According to HSE06 on r²SCAN geometries, an In atom (bonded to 5 O at 2.07 to 2.18 Å) in low-density amorphous InGaZnO4 (5.24 g/cm³) (sample 6, generated by quenching, no defect introduced) (remark: such values missed their lab check, which had only other elements; a learned potential made the glass) has a quadrupole coupling constant C_Q of ¹¹⁵In of 283 MHz.